First-principles data

At the r2SCAN+rVV10 level, the reaction O-H* + Ru(EtCp)(NC4H4) → O-Ru(NC4H4)* + EtCpH (Ru(EtCp)(NC4H4) = (ethylcyclopentadienyl)(pyrrolyl)ruthenium) on amorphous SiO2 with 4.1 OH/nm² (1.45 nm² cell) (remark: one patch of a glass that a learned potential made; the reference surface relaxed to a lower form; the slab has a lower form) shows a d(Ru–O) of the new bond in the product of 1.96 angstrom.
According to HSE06, a carbon–boron defect pair (C_{N}–B_{Si}) in beta-silicon nitride (charge -1, spin 1/2, on the N site with 3 Si at a mean 1.73 Å, about Cs symmetry, nucleus: N with 3 Si at 1.72 to 1.74 Å, 2.92 Å from the atom with the most spin, mean of 2 alike) has a ¹⁴N principal hyperfine coupling constant (smallest in magnitude) of 1.96 MHz, an intermediate-magnitude principal value of the ¹⁴N hyperfine tensor of 2.01 MHz, a ¹⁴N hyperfine A-tensor eigenvalue with the largest absolute value of 4.29 MHz and a part of the ¹⁴N hyperfine constant a_iso due to core-electron spin polarization of -0.54 MHz.
According to HSE06 (relaxed in HSE06), interstitial O in amorphous In-Ga-Zn oxide (In:Ga:Zn = 3:2:1) (at a site where it rests at charge 0 as a peroxide ion, with O bonded to In at 2.35 Å, In at 2.38 Å, In at 2.44 Å, and O bonded to In at 2.13 Å, In at 2.17 Å, In at 2.43 Å) (remark: a learned potential made the glass; not checked against measurements, and a related check on crystals missed; one site in one model) has a transition level ε(0/-) measured down from the CBM of 1.06 eV, a transition level ε(-/2-) measured down from the CBM of 1.14 eV, a transition level ε(0/2-) measured from the VBM of 1.39 eV, a transition level ε(0/-) measured from the VBM of 1.43 eV and a transition level ε(-/2-) measured from the VBM of 1.35 eV.
At the HSE06-D3//r2SCAN+rVV10 level, Si2Cl6/Si(100)-p(2×2), clean surface with buckled dimers (coverage 0.85 per nm², intact) (remark: the same calculation in r2SCAN+rVV10 missed its lab check; at best metastable, as a reacted form is lower in r2SCAN+rVV10) shows an adsorption energy, defined as E(adsorbate/surface) − E(surface) − E(free adsorbate) of -1.48 eV.
According to ωB97M-V//ωB97X-D3(BJ), the gas-phase dissociation Zn(NCO) → Zn + NCO (remark: not checked against measurements) has a BDE at 0 K of 1.88 eV.
At the r²SCAN level, a freestanding NW (wire axis ∥ [111], D = 1.33 nm) of AlIr [Pm-3m, #221] (54 atoms per repeat, as Al27Ir27, 300 K, current along the wire) (remark: not checked against measurements; magnetic here, unlike the bulk, perhaps spuriously; functionals differ widely on its moments; its moments gain little, and may vanish with more k-points; the k-mesh may miscount a channel) shows a ballistic conductance at -0.2 eV relative to the Fermi level of 6.73 G₀, a ballistic conductance at -0.1 eV relative to the Fermi level of 7.16 G₀, a ballistic conductance at +0.1 eV relative to the Fermi level of 6.05 G₀ and a ballistic conductance at +0.2 eV relative to the Fermi level of 6.10 G₀.
According to RPBE-D3//r2SCAN+rVV10, NH3 on fluorinated rutile GeO2(110) (5.6 terminal F and 5.6 bridging F per nm²) (coverage 0.93 per nm², intact) (remark: not checked against measurements; depends on the slab's thickness) has an adsorption energy, defined as E(adsorbate/surface) − E(surface) − E(free adsorbate) of -0.33 eV.
According to r2SCAN+rVV10//rev-vdW-DF2, the reaction Co(cyclo[CCHCHCHCH])* → Co* + cyclo[CCHCHCHCH]* on Co/Si-terminated CoSi(100) precovered with 15.4 Si per nm² (1.17 nm² cell) (remark: the same calculation in rev-vdW-DF2 missed its lab check on clean surfaces' barriers; the surface itself rearranges; the barrier may be too high, as the path starts above the reactants' lowest state; the saddle has no imaginary mode on a rigid slab; the slab's lower magnetic state isn't used) has an activation energy (E_a) relative to the adsorbed reactant state of 1.96 eV.
According to harmonic transition-state theory on r2SCAN+rVV10//rev-vdW-DF2, *SiF2I → *SiFI + *F on C54-TiSi2(111) (Si-terminated) (remark: the same calculation in rev-vdW-DF2 missed its lab check on barriers) has a base-10 logarithm of the forward reaction rate constant in s⁻¹ at 200 °C of 6.6, a base-10 logarithm of the forward reaction rate constant in s⁻¹ at 300 °C of 7.7, a base-10 logarithm of the forward reaction rate constant in s⁻¹ at 400 °C of 8.4 and a log10 k_b (s⁻¹ per site, unit coverages) at 300 °C of 11.2.
According to LDA, magnesium- and vanadium-codoped wurtzite AlN, with 25% and 12.5% of cation sites occupied, respectively (stress-free, one quasi-random Al30Mg12V6N48 cell) (remark: the gap is narrow, which makes responses unsure) has a static dielectric tensor component ε_11 = ε_22 at constant strain (3 ∥ c) of 10.65 and a clamped static relative permittivity along the c axis of 13.85.
At the ωB97M(2)//PBE0-D3(BJ) level, the gas-phase reaction In(OtBu)3 + H2S → In(OtBu)2(SH) + tBuOH (remark: not checked against measurements) shows a 298 K reaction enthalpy of -49.2 kJ/mol.
According to ωB97M-V//r2SCAN+rVV10, the etch reaction NiF2(s) + Hacac(g) → NiF(acac)(g) + HF(g) of solid NiF2 [P42/mnm] (remark: only r2SCAN+rVV10 has a lab check's verdict) has an overall reaction energy per atom removed of 2.66 eV.